Simulation summary

Calculations on Cu2MnGeS4 (Pmn21) with RPBE yield a magnetic moment of 0.62 μ_B/atom. Calculations on the (001) surface of Ni (Fm-3m) (5.2 Å film) with PBEsol yield a magnetic moment of 0.74 μ_B/atom. Calculations on a (100)-oriented film of VO2 (thickness t ≈ 11 Å) with PBEsol yield a magnetic moment of 0.33 μ_B/atom. With PBE, we obtain for a (11-20) slab of Co2Pd (#164) (3.8 Å thick layer) a magnetic moment of 1.36 μ_B/atom. With PBE, we obtain for a nanosheet of VPt2Se6 (#12) (2 layers thick) (remark: doubtful: the cells may differ in a second way, such as a distortion that only some of them made, so their differences needn't come from the stated change) a magnetic moment of 0.11 μ_B/atom. Calculations on the (110) surface of CoCuAl (F-43m) (9.7 Å film) with WC (remark: doubtful: the run may have ended in a false, metastable or unconverged electronic or spin state) yield a magnetic moment of 0.13 μ_B/atom. Calculations on PtNi2 (Immm) with PBEsol yield a magnetic moment of 0.56 μ_B/atom. Calculations on Cs2MoTlF6 (#225) with PBE yield a magnetic moment of 0.30 μ_B/atom.